ordered In0.875Al0.125P0.75As0.25 (No. 6) / DFT (LDA) / average distance from the Al site to its 4 nearest neighbors 2.419 angstrom
ordered Ba0.5Sr0.5In2P2 (No. 164) / RPBE (remark: doubtful: it includes the strain energy of another functional's geometry) / enthalpy of formation -0.64 eV/atom